{"formula": "diamond-cubic Ge", "sg": "Fd-3m, cubic", "case": "P–Bi complex (P_Ge–Bi_Ge), at the measured lattice, charge +1, spin 1/2, about Cs symmetry, nucleus: Ge with 4 Ge at 2.43 to 2.44 Å, 3.76 Å from the atom with the most spin, mean of 2 alike", "xc": "DD-PBE0 on HSE06 geometries", "remark": "this charge is never the stable one; rough, as it's sensitive to the k-mesh; the isotropic part lacks core polarization", "a_iso(⁷³Ge) [MHz]": -11.5, "⁷³Ge axial hyperfine parameter b (defined by A∥ = a + 2b) [MHz]": -0.25}